DFT results

[r2SCAN+rVV10] β-ZrF4 (100) facet, ligand transfer F* + CH3OH → OCH3* + HF, which hands OCH3 to a top Zr atom (originally bonded to 6 F), 1.54 nm² surface cell (remark: the saddle may be that of another motion): O-Zr separation at the saddle point (bond formed in the reaction) = 1.88 Å, H-F separation at the saddle point (bond formed in the reaction) = 0.94 Å, r(H-O) at the TS, bond broken = 2.91 Å, r(F-Zr) at the TS, bond broken = 2.52 Å, lower bound on the barrier's imaginary frequency along the reaction coordinate at the transition state = 87 cm-1